Computed values

rubidium sodium sulfide Rb₅Na₃S₄ (#6) | r2SCAN (remark: without LO-TO splitting) | highest optical phonon frequency at Γ 226 cm^-1
yttrium scandium aluminum nitride Y₃Sc₂AlN₆ (#123) | PET-MAD-S 1.6 (machine-learned potential) | volume 12.8 Å³ per atom
LaOI (#129) | rev-vdW-DF2 | lowest Γ-point phonon frequency excluding acoustic modes (imaginary reported as negative) 63.47 cm^-1 | average lattice thermal conductivity at room temperature 5.607 W/m·K | lattice thermal conductivity κ⊥ (normal to c) at room temperature 7.888 W/m·K | mean κ_lat of the monoisotopic crystal at room temperature 5.610 W/m·K
Pt-Ga-Sn compound Pt₄GaSn (#123) | MACE-MPA-0 (machine-learned potential) | VRH shear modulus G 35.69 GPa | Young's modulus E in the Hill approximation 99.19 GPa | elastic stiffness constant C11 187.3 GPa | elastic stiffness constant C12 165.7 GPa | elastic stiffness constant C13 121.0 GPa | elastic stiffness constant C33 174.3 GPa
beryllium zinc sulfide BeZn₃S₄ (#160), +1.6% uniaxial strain parallel to [11̄00] | PET-OMat-S (machine-learned potential) | E(ε) − E(0) 1.437 meV per atom | longitudinal stress in uniaxial tension (+) or compression (−) 1.531 GPa
Ag-Au-Al compound AgAu₂Al (#8) | vdW-DF3-opt1 | DOS near EF (about ±0.2 eV) 0.235 states/eV per atom | mean carrier speed at the Fermi energy 9.494 10⁵ m/s
Ta5V3W2Ru2 (I4mm) | PBEsol | longitudinal wave velocity of the polycrystalline aggregate 5.054 km s⁻¹ | aggregate shear-wave velocity VS 2.557 km s⁻¹ | Debye temperature derived from elastic moduli 343.1 K
FrRb2Ag3P2 (R-3m) | MS2 | me* 0.30 m0
Y-Ru-Au compound Y₃Ru₂Au (#123) | r2SCAN | DOS near EF (about ±0.2 eV) 0.478 states/eV per atom | Drude plasma energy ħω_p averaged over directions 4.740 eV | unscreened plasma frequency along c 6.140 eV | ρλ figure of merit for c-axis transport 8.371 10⁻¹⁶ Ω m²
magnesium lutetium nitride MgLu₃N (#221) | MACE-MPA-0 (machine-learned potential) | volume 21.0 Å³ per atom
Nb-Mn-Ru compound Nb₂MnRu (#225) | HSE12 | calculated bandgap energy 0.00 eV
Ga4CO4 (I-4), +1.5% uniaxial strain along [110] | B1WC | calculated smallest valence-to-conduction band gap at the same k-point 3.333 eV
Mg5Hg3S8 (P3m1) | PET-OMat-S (machine-learned potential) (remark: without LO-TO splitting) | highest optical phonon frequency at Γ 365 cm^-1
Ga₂In₂TeSe₅ (#8) | r2SCAN+rVV10 (remark: doubtful: it includes the strain energy of another functional's geometry) | mixing energy relative to InGaSe₃ and InGaTe₃ in the Cmc21 structure 2.555 meV per atom
NbLi₂AsO₆ (#148) | r2SCAN | volume 9.6 Å³ per atom
barium strontium rhenium oxide Ba₂SrRe₂O₈ (#166) | r2SCAN (remark: not the ground state) | magnetic moment 0.31 μ_B/atom